DFT results

[HSE] InSiTe₃ [P-31m]: calculated smallest direct gap = 1.26 eV, calculated band gap with SOC = 0.81 eV